Calculated properties

compound; system; theory; remark; residual outward E_trans of escaped SiF3 (est., E_recoil = 4.895 eV) [eV]
clean Si(100)-p(2×2) buckled-dimer surface after addition of 6.8 HF per nm²; recoil ejection of SiF3 from the surface, recoil group: whole SiF3, direction: outward normal, surface attachment: 1 Si-Si bond, depth of group's Si below highest atom: 1.17 Å, cell: 1.18 nm², temperature: 0 K; r²SCAN molecular dynamics; not checked against measurements; 0.27